{"formula": "hexagonal Mg14YMn intermetallic", "sg": "P-6m2", "case": "Pb_Mg (next to 12 Mg), 1 in 42", "xc": "GGA-PBEsol", "a-axis length [angstrom]": 6.418, "unit cell dimension c [angstrom]": 10.14, "average nearest-neighbor distance at the 12-coordinate dopant site [angstrom]": 3.223, "relative change in volume per atom [%]": 0.449}
{"formula": "rhombohedral Sc4Rh2NiGa intermetallic", "sg": "R-3m", "xc": "r²SCAN", "a-axis length [angstrom]": 4.570, "unit cell dimension c [angstrom]": 22.46, "volumetric mass density [g/cm^3]": 6.303, "mean nearest-neighbour distance [angstrom]": 2.738, "shortest interatomic distance [angstrom]": 2.716}
{"formula": "hexagonal tantalum vanadium germanide TaVGe", "sg": "P-62m", "case": "Ti_V, 1 in 9", "xc": "r²SCAN", "a-axis length [angstrom]": 6.809, "unit cell dimension c [angstrom]": 3.467, "average nearest-neighbor distance at the 12-coordinate dopant site [angstrom]": 2.826, "relative change in volume per atom [%]": 0.685}
{"formula": "La2Zr2O7", "sg": "Fd-3m", "case": "Au substituting for Zr, 1 in 8", "xc": "r²SCAN", "a-axis length [angstrom]": 10.81, "average nearest-neighbor distance at the 6-coordinate dopant site [angstrom]": 2.123, "relative change in volume per atom [%]": -0.117}
{"formula": "rhombohedral Co3Ni2 intermetallic", "sg": "R-3m", "xc": "r²SCAN", "a-axis length [angstrom]": 2.465, "unit cell dimension c [angstrom]": 30.37, "volumetric mass density [g/cm^3]": 9.172, "mean nearest-neighbour distance [angstrom]": 2.465, "shortest interatomic distance [angstrom]": 2.465}
{"formula": "tetragonal AuAg3 intermetallic", "sg": "I4/mmm", "xc": "r²SCAN", "a-axis length [angstrom]": 4.108, "unit cell dimension c [angstrom]": 8.218}
{"formula": "trigonal ZrHf3S5Te3", "sg": "P3m1", "xc": "r2SCAN+D3(BJ)", "a-axis length [angstrom]": 3.753, "unit cell dimension c [angstrom]": 25.04}
{"formula": "tetragonal Cs4TeHI", "sg": "I4mm", "xc": "GGA-PBEsol", "a-axis length [angstrom]": 5.639, "unit cell dimension c [angstrom]": 19.88, "volumetric mass density [g/cm^3]": 4.136, "mean nearest-neighbour distance [angstrom]": 3.299, "shortest interatomic distance [angstrom]": 2.905}
{"formula": "rhombohedral Y8CP3S4", "sg": "R-3m", "xc": "r²SCAN", "a-axis length [angstrom]": 7.831, "unit cell dimension c [angstrom]": 19.30}
{"formula": "rhombohedral PtAgCu2 intermetallic", "sg": "R-3m", "xc": "r²SCAN", "a-axis length [angstrom]": 2.736, "unit cell dimension c [angstrom]": 51.96}
{"formula": "Mo5RhAl2", "sg": "P-4m2", "xc": "r²SCAN", "a-axis length [angstrom]": 4.905, "unit cell dimension c [angstrom]": 4.998, "volumetric mass density [g/cm^3]": 8.792, "mean nearest-neighbour distance [angstrom]": 2.525, "mean interatomic distance between rhodium and its 14 nearest neighbouring atoms [angstrom]": 2.867}
{"formula": "WCoNi2", "sg": "I4/mmm", "xc": "r²SCAN", "a-axis length [angstrom]": 3.503, "unit cell dimension c [angstrom]": 7.483}
{"formula": "PtPd2Te6", "sg": "P-3m1", "case": "I substituting for Te (site 2 of 3), 1 in 24", "xc": "r²SCAN", "a-axis length [angstrom]": 4.066, "unit cell dimension c [angstrom]": 16.06, "average nearest-neighbor distance at the 3-coordinate dopant site [angstrom]": 2.863, "relative change in volume per atom [%]": 1.351}
{"formula": "lautite (CuAsS)", "case": "Sn_As, 1 in 16", "xc": "r²SCAN", "a-axis length [angstrom]": 11.36, "length of lattice vector b [angstrom]": 3.786, "unit cell dimension c [angstrom]": 5.425, "average nearest-neighbor distance at the 4-coordinate dopant site [angstrom]": 2.585, "relative change in volume per atom [%]": 0.885}
{"formula": "Ti4MoC4", "sg": "I4/m", "xc": "r²SCAN", "a-axis length [angstrom]": 6.799, "unit cell dimension c [angstrom]": 4.346, "volumetric mass density [g/cm^3]": 5.545, "mean nearest-neighbour distance [angstrom]": 2.061, "shortest interatomic distance [angstrom]": 2.053}
{"formula": "tetragonal Al4Ir2Ru5CoTi4", "sg": "I4mm", "case": "far pair", "xc": "r²SCAN", "a-axis length [angstrom]": 6.035, "unit cell dimension c [angstrom]": 24.07, "shortest Co–Co distance [angstrom]": 5.216}
{"formula": "rhombohedral Sc4Ag2InAl intermetallic", "sg": "R-3m", "xc": "r²SCAN", "a-axis length [angstrom]": 4.882, "unit cell dimension c [angstrom]": 23.98, "volumetric mass density [g/cm^3]": 5.410, "mean nearest-neighbour distance [angstrom]": 2.928, "shortest interatomic distance [angstrom]": 2.895}
{"formula": "cubic Cu3AsS4", "sg": "P-43m", "case": "Mn_Cu, 1 in 12", "xc": "r²SCAN", "a-axis length [angstrom]": 5.291, "average nearest-neighbor distance at the 4-coordinate dopant site [angstrom]": 2.374, "relative change in volume per atom [%]": 1.829}
{"formula": "monoclinic Lu2GeSiO7", "sg": "Cm", "xc": "HSE", "a-axis length [angstrom]": 6.817, "length of lattice vector b [angstrom]": 8.958, "unit cell dimension c [angstrom]": 4.844}
{"formula": "monoclinic calcium tungsten oxide Ca2WO5", "sg": "C2", "xc": "r²SCAN", "a-axis length [angstrom]": 10.57, "length of lattice vector b [angstrom]": 4.233, "unit cell dimension c [angstrom]": 6.500}
{"formula": "tetragonal PtAl5 intermetallic", "sg": "I4/mcm", "case": "Ir_Pt, 1 in 4", "xc": "r²SCAN", "a-axis length [angstrom]": 6.377, "unit cell dimension c [angstrom]": 9.860, "average nearest-neighbor distance at the 10-coordinate dopant site [angstrom]": 2.588, "relative change in volume per atom [%]": -0.260}
{"formula": "rhombohedral Rh3Sn4 intermetallic", "sg": "R-3m", "case": "Cu_Rh (next to 2 Rh and 6 Sn), 1 in 12", "xc": "r²SCAN", "a-axis length [angstrom]": 4.123, "unit cell dimension c [angstrom]": 28.65, "average nearest-neighbor distance at the 8-coordinate dopant site [angstrom]": 2.734, "relative change in volume per atom [%]": -0.012}
{"formula": "wurtzite MgTe", "sg": "P63mc", "case": "Be substituting for Mg, 6.25% Be", "xc": "HSE", "a-axis length [angstrom]": 4.533, "unit cell dimension c [angstrom]": 7.387, "average nearest-neighbor distance at the 4-coordinate dopant site [angstrom]": 2.498, "relative change in volume per atom [%]": -2.462}
{"formula": "orthorhombic magnesium zirconium nitride MgZr2N3", "sg": "Pnma", "case": "Sn_Mg, 1 in 8", "xc": "r²SCAN", "a-axis length [angstrom]": 6.414, "length of lattice vector b [angstrom]": 4.532, "unit cell dimension c [angstrom]": 9.622, "average nearest-neighbor distance at the 6-coordinate dopant site [angstrom]": 2.233, "relative change in volume per atom [%]": 0.713}